Computed values

PET-OMAD-S+D3(BJ) (machine-learned potential) predicts that Hg₅SSe₂Te₂ (R3m) (remark: without LO-TO splitting) has a highest zone-center phonon frequency of 261 cm⁻¹.
GGA-PBEsol gives KAgGeCl₆ (F4̄3m) a mean electron effective mass of 0.52 electron masses.
LDA gives Sc₂SnSe₄ (Fd3̄m) a formation energy of -1.27 eV per atom.
rVV10 predicts that Nb₄S₃Se₅ (P3m1) ([11̄00] axis strained uniaxially by -2.4%) (remark: without LO-TO splitting) has a highest zone-center phonon frequency of 354 cm⁻¹.
PET-MAD-S 1.6 (machine-learned potential) gives Th₄N₄BrCl₃ (I4mm) a shear modulus (Hill average) of 41.84 GPa, a Young's modulus (Hill average) of 104.7 GPa, a highest zone-centre vibration of the computed cell of 674.3 cm⁻¹, an energy of mixing from ThNCl and ThNBr in the P4/nmm structure of 6.559 meV/atom, a Poisson's ratio (Hill average) of 0.251 and a longitudinal speed of sound in a polycrystal of 3.950 km/s.
r²SCAN predicts that CsNa2As (Fm-3m) has a hole mass (harmonic mean over directions) of 0.307 m_e.
optB88-vdW predicts that Cu2VTeS3 (Cm) (remark: doubtful: it includes the strain energy of another functional's geometry) has an energy of mixing from Cu2VS4 and Cu2VTe4 in the P-42m structure of -16.13 meV/atom.
GGA-PBEsol gives TiNbCo₁₀ (C2/m) a volume of 11.1 Å³ per atom.
GGA-PBEsol gives Ag2ScGaSe2Te2 (C2) a theoretical band gap of 0.90 eV.
MS1 gives Ti₂SiC (P4/mmm) ([100] axis strained uniaxially by -0.5%) a volume of 13.3 Å³ per atom.
AM05 gives wurtzite CdS (P63mc) (+2% uniaxial strain along [0001], other dimensions held) an energy relative to the unstrained cell of 2.404 meV/atom and a uniaxial stress, positive in tension of 1.848 GPa.
PET-OMat-S (machine-learned potential) predicts that Cd2SnS2Se (P3m1) has an elastic constant C44 of 25.87 GPa, a Poisson's ratio (Hill average) of 0.316, a longitudinal speed of sound in a polycrystal of 3.938 km/s, a transverse speed of sound in a polycrystal of 2.044 km/s and an elastic Debye temperature of 238.8 K.
LDA predicts that AgRbK₂OI₂ (I4mm) has a lowest optical phonon at the zone centre (negative if imaginary) of 13.07 cm⁻¹.
r²SCAN predicts that Rb₂Na₂HfTe₄ (C222) (remark: without LO-TO splitting) has a highest zone-center phonon frequency of 223 cm⁻¹.
r²SCAN predicts that Mg₂SSe (I4̄2d) has a shear modulus (Hill average) of 19.59 GPa, a Young's modulus (Hill average) of 52.58 GPa, an elastic constant C11 of 69.90 GPa, an elastic constant C12 of 48.30 GPa and an elastic constant C13 of 48.32 GPa.
r²SCAN predicts that LuSbI₆ (C2) has a theoretical band gap of 2.77 eV.